Simulation summary

cubic Laves phase lanthanum dialuminide [Fd-3m] | revTPSS | B0 72 GPa; vs experiment: bulk modulus = 69 GPa
B2 TiCo [Pm-3m] | DFT-LDA | magnetic moment per atom 0.0 Bohr magnetons per atom
D019 yttrium trialuminide | r²SCAN+D3 | mean atomic volume 19 Å³ per atom
LaFe4Sb12 [Im-3] | revPBE | elastic stiffness c33 182 GPa | elastic stiffness c44 45.1 GPa | elastic stiffness c66 45.1 GPa